Calculated properties

At the PET-OMat-S (machine-learned potential) level, Sb$_{Sn}$ in HfSnS$_4$ (Imma, No. 74) (1/4 substitution) shows a ΔE$_{sub}$ of 0.57 eV.

According to optB88-vdW, In$_{Sn}$ in ZrSnSe$_4$ (P2/m, No. 10) (-3% biaxial strain in the (100) plane ({0001} of the parent hexagonal lattice), 1 in 4 substituted) (remark: doubtful: it includes the strain energy of another functional's geometry) has a ΔE$_{sub}$ of -0.08 eV.

At the PBE level, Ag$_{Ca}$ in CaZn$_2$Sb$_2$ (P$\bar{3}$m1, No. 164) (1/6 substitution) shows a ΔE$_{sub}$ of 2.81 eV.

At the PBE level, Se substituting for Cl in rock-salt KCl (Fm-3m) (1 in 16) (remark: doubtful: it includes the strain energy of another functional's geometry) shows a ΔE$_{sub}$ of 3.46 eV.